Computed values

According to r2SCAN+rVV10, a GdNbO4(110) [C2/c]/BAs(110) [F-43m] stack has a separation work of 0.87 J/m^2, a smallest cross-interface atomic separation of 1.44 Å and an interfacial dipole energy of -1.48 eV. According to r2SCAN+rVV10, a CdZnTe2(001) [P-4m2] [zincblende (100)]/Li3TaO4(001) [C2/c] stack has a separation work of 0.75 J/m^2, a smallest cross-interface atomic separation of 1.96 Å and an interfacial dipole energy of 0.69 eV. According to r2SCAN+rVV10, P21/c La2SiO5(100) on P2/c GdTaO4(010) has a separation work of 1.43 J/m^2, a smallest cross-interface atomic separation of 2.25 Å and an interfacial dipole energy of -2.30 eV. According to r2SCAN+rVV10, a RbBr(100) [Fm-3m]/RhF3(10-14) [R-3c] stack has a separation work of 0.94 J/m^2, a smallest cross-interface atomic separation of 2.45 Å and an interfacial dipole energy of -3.15 eV. According to r2SCAN+rVV10, a HfIr3(110) [Pm-3m]/ScAl3N4(010) [Cm] [wurtzite (11-20)] stack (remark: this method failed a lab check: work of separation) has a separation work of 2.57 J/m^2. At the r2SCAN+rVV10 level, a Cr3Si(110) [Pm-3n]/Ti5Si3(10-10) [P6_3/mcm] stack shows a separation work of 5.24 J/m^2, a smallest cross-interface atomic separation of 2.29 Å and a V_CPD of 0.51 eV. At the r2SCAN+rVV10 level, a Nb(100) [Im-3m]/Ni3Se2(10-11) [R32] stack shows a separation work of 3.39 J/m^2, a smallest cross-interface atomic separation of 2.44 Å and a V_CPD of -1.01 eV. According to r2SCAN+rVV10, a Ti2O3(01-12) [R-3c]/HfO2(110) [Fm-3m] stack (remark: this method failed a lab check: work of separation) has a separation work of 1.99 J/m^2. According to r2SCAN+rVV10, In(101) on top of Ru-terminated RuSi(111) (caesium chloride type) has an ideal work of separation (W_sep) of 2.66 J/m^2, a work of adhesion (limited to the metal's work of cohesion) of 1.03 J/m^2, a Young–Dupré contact angle of 0 deg and an interface spacing of 1.78 Å. At the r2SCAN+rVV10 level, Ni(001) on TiO2(001) (brookite structure) (remark: this method failed a lab check: a work of adhesion's change between two substrates) shows an ideal work of separation (W_sep) of 1.80 J/m^2, a work of adhesion (limited to the metal's work of cohesion) of 1.80 J/m^2 and a Young–Dupré contact angle of 113 deg. Experimentally, Ni on TiO2 has a work of adhesion of 1.76 J/m² (liquid metal, sessile drop). At the r2SCAN+rVV10 level, Sr(001) on top of MoSi2(001) (molybdenum disilicide type) (remark: this method failed its lab check) shows an ideal work of separation (W_sep) of 2.07 J/m^2, a work of adhesion (limited to the metal's work of cohesion) of 0.84 J/m^2 and a Young–Dupré contact angle of 0 deg. At the r2SCAN+rVV10 level, a W2B(001) [I4/mcm]/La4Ti3O12(10-14) [R-3] stack (remark: this method failed a lab check: work of separation) shows a separation work of 1.60 J/m^2. At the r2SCAN+rVV10 level, a TiPtSn(110) [F-43m]/BN(0001) [P6_3/mmc] stack shows a separation work of 0.37 J/m^2, a smallest cross-interface atomic separation of 3.33 Å and an interfacial dipole energy of 0.75 eV. According to r2SCAN+rVV10, a Ca2AsI(10-14) [R-3m]/Ca4As2O(001) [I4/mmm] stack has a separation work of 1.15 J/m^2, a smallest cross-interface atomic separation of 2.81 Å and an interfacial dipole energy of 0.43 eV. At the r2SCAN+rVV10 level, a La10Si8O3(10-10) [P6/mmm]/GeSe(100) [Pnma] stack (remark: this method failed a lab check: work of separation) shows a separation work of 1.30 J/m^2. At the r2SCAN+rVV10 level, I4/mmm CsAuCl3(112) on Fd-3m La2Zr2O7(110) shows a separation work of 0.23 J/m^2, a smallest cross-interface atomic separation of 2.79 Å and an interfacial dipole energy of 0.53 eV. At the r2SCAN+rVV10 level, a Cu3Al(100) [Pmmn]/Ta2N(0001) [P-31m] stack shows a separation work of 4.37 J/m^2, a smallest cross-interface atomic separation of 2.53 Å and a V_CPD of -0.02 eV. According to r2SCAN+rVV10, P-4m2 Ga2AsP(001) [zincblende (100)] on I41/a BaWO4(001) has a separation work of 0.85 J/m^2, a smallest cross-interface atomic separation of 2.09 Å and an interfacial dipole energy of 1.61 eV. At the r2SCAN+rVV10 level, a Mo(111) [Im-3m]/MgAl2C2(0001) [P-3m1] stack (remark: this method failed a lab check: work of separation) shows a separation work of 2.48 J/m^2. At the r2SCAN+rVV10 level, a MgF2(100) [P4_2/mnm]/Si3Ge(112) [P-4m2] [diamond structure (110)] stack shows a separation work of 0.64 J/m^2, a smallest cross-interface atomic separation of 1.73 Å and an interfacial dipole energy of -0.81 eV. According to r2SCAN+rVV10, a CoSn2(110) [I4/mcm]/PrCd(100) [Pm-3m] stack has a separation work of 2.73 J/m^2, a smallest cross-interface atomic separation of 2.91 Å and a V_CPD of 1.58 eV. At the r2SCAN+rVV10 level, a CdSe(10-10) [P6_3mc]/Rb2PbCl6(111) [Fm-3m] stack shows a separation work of 0.36 J/m^2, a smallest cross-interface atomic separation of 2.21 Å and an interfacial dipole energy of 0.08 eV. According to r2SCAN+rVV10, Al3Sc(111) on top of NiSi2(110) (fluorite type) (remark: this method failed its lab check) has an ideal work of separation (W_sep) of 2.34 J/m^2, a work of adhesion (limited to the metal's work of cohesion) of 2.34 J/m^2 and a Young–Dupré contact angle of 56 deg. According to r2SCAN+rVV10, a MoS2(0001) [P6_3/mmc]/GeO2(110) [P4_2/mnm] stack has a separation work of 0.36 J/m^2, a smallest cross-interface atomic separation of 3.03 Å and an interfacial dipole energy of -0.08 eV. According to r2SCAN+rVV10, CuAu(101) on top of GaN(10−10) (wurtzite type) (remark: this method failed its lab check) has an ideal work of separation (W_sep) of 1.68 J/m^2, a work of adhesion (limited to the metal's work of cohesion) of 1.68 J/m^2 and a Young–Dupré contact angle of 79 deg. At the r2SCAN+rVV10 level, I4/mcm Ta2Ni(110) on R3m GeTe(11-20) (remark: this method failed a lab check: work of separation) shows a separation work of 3.07 J/m^2. At the r2SCAN+rVV10 level, Pmn21 Cu2ZnSiS4(010) on P63/mmc MoTe2(0001) shows a separation work of 0.35 J/m^2, a smallest cross-interface atomic separation of 2.83 Å and an interfacial dipole energy of 0.52 eV. At the r2SCAN+rVV10 level, a GaP(100) [F-43m]/ZnAl2Se4(100) [I-4] stack shows a separation work of 2.27 J/m^2, a smallest cross-interface atomic separation of 2.29 Å and an interfacial dipole energy of 0.02 eV. At the r2SCAN+rVV10 level, a CdZnTe2(100) [P-4m2] [zincblende (110)]/AgInTe2(110) [I-42d] stack shows a separation work of 0.78 J/m^2, a min. cross-interface atomic distance of 2.62 Å and a dipole at the interface of 0.02 eV. At the r2SCAN+rVV10 level, P63mc Ru7B3(11-20) on P21/c Pt5Se4(001) shows a separation work of 2.64 J/m^2, a smallest cross-interface atomic separation of 2.20 Å and a V_CPD of -0.57 eV. At the r2SCAN+rVV10 level, an Al2O3(0001) [R-3c]/PtF4(100) [Fdd2] stack shows a separation work of 0.94 J/m^2, a smallest cross-interface atomic separation of 1.81 Å and an interfacial dipole energy of -3.02 eV. At the r2SCAN+rVV10 level, a ZnSnSb2(100) [I-42d]/CuAlTe2(110) [I-42d] stack shows a separation work of 0.35 J/m^2, a smallest cross-interface atomic separation of 2.49 Å and an interfacial dipole energy of -0.34 eV.